Calculated properties

isolated Pt atom on 2×1-reconstructed Ge(100) with each dimer atom capped by one H by r2SCAN+rVV10 (remark: this method missed its lab check on barriers; a lower site may have been missed; the adatom is metastable, as it's lower once it enters or rearranges the surface; it may sink or react before it hops; a lower route may have been missed; it has partly or wholly broken a bond of the surface) => hopping diffusion barrier in the easiest direction 0.622 eV
GeTe (R3m), polar rhombohedral structure, in biaxial tension in (0001), equal strains in the plane, free along its normal by r²SCAN => volume change (at 0.8% biaxial strain) 0.7 %, volume change (at 2% biaxial strain) 1.9 %
F⁻ attack on the Si-Si bond of SiH3-SiH3 in aqueous solution (silicon cluster model), associative pathway, 6 additional explicit waters, etchant concentration 1 mol/L by DLPNO-CCSD(T)/CBS//B3LYP-D4 plus ωB97M-V/SMD solvation (remark: this method missed its lab check; in ωB97M-V/SMD it lies below a neighboring minimum, so is no barrier from that side) => Gibbs energy of the fourth transition state relative to the separated reactants (H transfer, 25 °C) 85.1 kJ/mol
C (Fd-3m, #227), substitutional silver atom (Ag_C), charge +1, spin 1, about C3v symmetry, nucleus: C with 4 C at 1.53 to 1.56 Å, 2.55 Å from the atom with the most spin, mean of 3 alike by PBEsol on HSE06 geometries => isotropic ¹³C hyperfine coupling a 4.92 MHz, axial ¹³C hyperfine coupling b (A∥ = a + 2b) -0.51 MHz, net spin on the atom (in its Voronoi cell) 0.015 electrons